{"compound": "vacant O site with fluorine introduced, located close to where amorphous Al2O3 meets the (001) face of bixbyite In2O3", "system": "0.0 Å away from interface 1, within the bixbyite In2O3", "method": "r2SCAN", "remark": "one site in one model; shallow levels aren't counted", "lowest-energy charge state throughout the gap of In2O3 (bixbyite) [e]": 1}